Computed values

LaCl3 bulk in P63/m, etch reaction LaCl3(s) + H2O(g) → LaCl2(OH)(g) + HCl(g)
functional: RPBE//r2SCAN+rVV10
remark: only r2SCAN+rVV10 has a lab check's verdict
energy change of the overall reaction per etched atom: 2.00 eV